Co4Fe8V3O18(PO4)3 in No. 5 by r²SCAN+U → bulk modulus B_0 132 GPa
LaNiPdCu in No. 51 by r²SCAN+rVV10 → bulk modulus B_0 106 GPa